Calculated properties

Ta₁₄Re₂PdSe₂ (I4/mmm) / r2SCAN+rVV10 / degree of current spin polarization (negative when minority-spin dominated) 0.0 %